r²SCAN run on orthorhombic strontium hafnium oxide (Cmcm) finished: hole mass (harmonic mean over directions) = 2.400 m_e
GGA-PBEsol run on trigonal Mg3Zn5S6Se2 (P3m1) finished: hole mass (harmonic mean over directions) = 0.443 m_e
HSE06 run on tetragonal GaAsS4 (I-4) (remark: doubtful) finished: hole mass (harmonic mean over directions) = 0.659 m_e
r²SCAN run on rhombohedral LuAlB2O6 (R-3) (remark: doubtful) finished: hole mass (harmonic mean over directions) = 2.280 m_e